Calculated properties

1. SnPb2Mg3Se6 (#12): PBE0 (remark: doubtful: it includes the strain energy of another functional's geometry) mixing energy relative to PbMgSe2 and SnMgSe2 in the R-3m structure 0.543 meV per atom